First-principles data

RbNaSnF6 [Pbcn, no. 60]
functional: r2SCAN shifted to the HSE06 gap
photon energy hν at the 1 per micron onset of direct absorption: 8.06 eV
computed optical absorption onset relative to E_g: 0.29 eV
photon energy hν at the 10 per micron onset of direct absorption: 8.50 eV
α_direct at λ = 589 nm: 0.00 per μm
limiting efficiency of a 0.5-micrometre-thick solar cell based on the direct absorption spectrum: 0.0 %

Li5TlO4 [P42/nmc]
functional: r2SCAN shifted to the HSE06 gap
photon energy hν at the 1 per micron onset of direct absorption: 3.36 eV
computed optical absorption onset relative to E_g: 0.06 eV
photon energy hν at the 10 per micron onset of direct absorption: 3.68 eV
α_direct at λ = 589 nm: 0.00 per μm
limiting efficiency of a 0.5-micrometre-thick solar cell based on the direct absorption spectrum: 1.9 %

Ca5MnS6 [C2/m, no. 12]
functional: r2SCAN shifted to the HSE06 gap
photon energy hν at the 1 per micron onset of direct absorption: 4.04 eV
computed optical absorption onset relative to E_g: 0.72 eV
photon energy hν at the 10 per micron onset of direct absorption: 4.63 eV
α_direct at λ = 589 nm: 0.00 per μm
limiting efficiency of a 0.5-micrometre-thick solar cell based on the direct absorption spectrum: 0.4 %

Li2CuF4 [P4122]
functional: r2SCAN shifted to the HSE06 gap
photon energy hν at the 1 per micron onset of direct absorption: 5.05 eV
computed optical absorption onset relative to E_g: 0.02 eV
photon energy hν at the 10 per micron onset of direct absorption: 6.12 eV
α_direct at λ = 589 nm: 0.00 per μm
limiting efficiency of a 0.5-micrometre-thick solar cell based on the direct absorption spectrum: 0.0 %

NH4VBP2O8(OH) [P21/c]
functional: r2SCAN+U shifted to the HSE06 gap
photon energy hν at the 1 per micron onset of direct absorption: 5.27 eV
computed optical absorption onset relative to E_g: 1.84 eV
photon energy hν at the 10 per micron onset of direct absorption: 5.65 eV
α_direct at λ = 589 nm: 0.00 per μm
limiting efficiency of a 0.5-micrometre-thick solar cell based on the direct absorption spectrum: 0.2 %

LiGeF3 [R-3, no. 148]
functional: r2SCAN+rVV10 shifted to the HSE06 gap
photon energy hν at the 1 per micron onset of direct absorption: 5.53 eV
computed optical absorption onset relative to E_g: 1.03 eV
photon energy hν at the 10 per micron onset of direct absorption: 5.55 eV
α_direct at λ = 589 nm: 0.00 per μm
limiting efficiency of a 0.5-micrometre-thick solar cell based on the direct absorption spectrum: 0.0 %

K5La4Si4O16F [I-4, no. 82]
functional: r2SCAN shifted to the HSE06 gap
photon energy hν at the 1 per micron onset of direct absorption: 6.94 eV
computed optical absorption onset relative to E_g: 0.02 eV
photon energy hν at the 10 per micron onset of direct absorption: 7.05 eV
α_direct at λ = 589 nm: 0.00 per μm
limiting efficiency of a 0.5-micrometre-thick solar cell based on the direct absorption spectrum: 0.0 %

NH4Fe3(SO4)2(OH)6 [C2]
functional: r2SCAN+U+rVV10 shifted to the HSE06 gap
photon energy hν at the 1 per micron onset of direct absorption: 3.70 eV
computed optical absorption onset relative to E_g: 0.05 eV
photon energy hν at the 10 per micron onset of direct absorption: 4.33 eV
α_direct at λ = 589 nm: 0.00 per μm
limiting efficiency of a 0.5-micrometre-thick solar cell based on the direct absorption spectrum: 0.6 %

GaRhF6 [C2/m, no. 12]
functional: r2SCAN+rVV10 shifted to the HSE06 gap
photon energy hν at the 1 per micron onset of direct absorption: 4.37 eV
computed optical absorption onset relative to E_g: 0.25 eV
photon energy hν at the 10 per micron onset of direct absorption: 4.79 eV
α_direct at λ = 589 nm: 0.00 per μm
limiting efficiency of a 0.5-micrometre-thick solar cell based on the direct absorption spectrum: 0.0 %

Rb2NaCeBr6 [P21/c]
functional: r2SCAN+U shifted to the HSE06 gap
photon energy hν at the 1 per micron onset of direct absorption: 6.25 eV
computed optical absorption onset relative to E_g: 1.42 eV
photon energy hν at the 10 per micron onset of direct absorption: 6.43 eV
α_direct at λ = 589 nm: 0.00 per μm
limiting efficiency of a 0.5-micrometre-thick solar cell based on the direct absorption spectrum: 0.0 %

Ca3BCNCl2 [Pnma, no. 62]
functional: r2SCAN shifted to the HSE06 gap
photon energy hν at the 1 per micron onset of direct absorption: 3.37 eV
computed optical absorption onset relative to E_g: 0.28 eV
photon energy hν at the 10 per micron onset of direct absorption: 4.01 eV
α_direct at λ = 589 nm: 0.00 per μm
limiting efficiency of a 0.5-micrometre-thick solar cell based on the direct absorption spectrum: 2.4 %

FrH2Cl [Pmmn]
functional: r2SCAN+rVV10 shifted to the HSE06 gap
photon energy hν at the 1 per micron onset of direct absorption: 6.46 eV
computed optical absorption onset relative to E_g: 0.24 eV
photon energy hν at the 10 per micron onset of direct absorption: 6.77 eV
α_direct at λ = 589 nm: 0.00 per μm
limiting efficiency of a 0.5-micrometre-thick solar cell based on the direct absorption spectrum: 0.0 %

Mg3VBr8 [R-3m, no. 166]
functional: r2SCAN+U+rVV10 shifted to the HSE06 gap
photon energy hν at the 1 per micron onset of direct absorption: 5.46 eV
computed optical absorption onset relative to E_g: 1.21 eV
photon energy hν at the 10 per micron onset of direct absorption: 6.15 eV
α_direct at λ = 589 nm: 0.00 per μm
limiting efficiency of a 0.5-micrometre-thick solar cell based on the direct absorption spectrum: 0.0 %

copper selenite (CuSeO3) [P21/c, no. 14]
functional: r2SCAN shifted to the HSE06 gap
photon energy hν at the 1 per micron onset of direct absorption: 3.71 eV
computed optical absorption onset relative to E_g: 0.07 eV
photon energy hν at the 10 per micron onset of direct absorption: 3.91 eV
α_direct at λ = 589 nm: 0.00 per μm
limiting efficiency of a 0.5-micrometre-thick solar cell based on the direct absorption spectrum: 0.6 %

Ba5Ru2O9Br2 [P63/mmc, no. 194]
functional: r2SCAN shifted to the HSE06 gap
photon energy hν at the 1 per micron onset of direct absorption: 2.90 eV
computed optical absorption onset relative to E_g: 0.07 eV
photon energy hν at the 10 per micron onset of direct absorption: 3.07 eV
α_direct at λ = 589 nm: 0.00 per μm
limiting efficiency of a 0.5-micrometre-thick solar cell based on the direct absorption spectrum: 4.7 %

C18H15Cl2N3O2 [P-1]
functional: r2SCAN+rVV10 shifted to the HSE06 gap
photon energy hν at the 1 per micron onset of direct absorption: 4.15 eV
computed optical absorption onset relative to E_g: 0.04 eV
photon energy hν at the 10 per micron onset of direct absorption: 4.17 eV
α_direct at λ = 589 nm: 0.00 per μm
limiting efficiency of a 0.5-micrometre-thick solar cell based on the direct absorption spectrum: 0.0 %